- YSc2InN4 (space group P2/m, #10), +0.5% uniaxial strain along [001]: PBE V/N 12.8 Å³ per atom
- Sc3V3Bi2 (space group Amm2, #38), at 2 GPa: PET-OMat-S (machine-learned potential) V/N 19.8 Å³ per atom
- PbCdSTe (space group Pmmn, #59): PBE crystallographic density Dx 7.152 g/cm^3, average nearest-neighbor distance 2.898 Å, cell parameter a 4.286 Å, unit-cell parameter b 6.025 Å, lattice constant c 8.617 Å, Cd-site bond length averaged over the 6 nearest neighbours 2.984 Å
- BeCo3O4 (space group I-42m, #121): WC (remark: not the ground state) DOS near EF (about ±0.2 eV) 1.033 states/eV per atom, spin polarization around the Fermi energy -52.24 %, maximum atom-resolved spin moment 2.417 Bohr magnetons